Calculated properties

CrW2Se2S4 [R3m, #160] by hybrid DFT (HSE06) => computed band gap 0.07 eV
Ru(NH3)2(NO)Cl3 [P21/c] by hybrid DFT (HSE06) => computed band gap 3.45 eV
RbNaMnCl4 [P21/m, #11] by hybrid DFT (HSE06) => computed band gap 5.25 eV
K3Ce2ScS6 [C2/m, #12] by hybrid DFT (HSE06) => computed band gap 2.80 eV
Sr6PS4 [Cmcm] by hybrid DFT (HSE06) => computed band gap 0.22 eV
Ba3Sc2PuO9 [P-3m1, #164] by r2SCAN+U => computed band gap 1.13 eV
ScMg2Rh3 [P-3m1, #164] by DFT (r2SCAN) => computed band gap 0.00 eV
Tl2ZnVF6 [Fm-3m, #225] by hybrid DFT (HSE06) => computed band gap 2.47 eV
BaSrCuO4 [I4mm] by DFT (r2SCAN) => computed band gap 0.00 eV
BaSr7Mo8O24 [P2, #3] by hybrid DFT (HSE06) => computed band gap 1.13 eV
C18H18N4O10S2 [P-1, #2] by r2SCAN+rVV10 => computed band gap 2.50 eV
KYMo2O8 [P-3m1, #164] by DFT (r2SCAN) => computed band gap 4.48 eV